Simulation summary

We ran optB88-vdW on TaSbSe5 (space group I4mm) (at 20 GPa) and found that its DOS near E_F (about ±0.2 eV) is 0.555 states/eV per atom.

We ran GGA-PBE on a sheet of LuLaTe6 (+0.75% biaxial strain in its plane) (remark: doubtful) and found that its WF is 5.03 eV.

When a freestanding sheet of gallium monosulfide (GaS) (+3.6% in-plane biaxial strain) is calculated with PBE0, the calculated bandgap is 2.97 eV.

We ran LAK on a freestanding sheet of Al4TeSeS2 (remark: doubtful) and found that its average electron effective mass is 0.46 mₑ.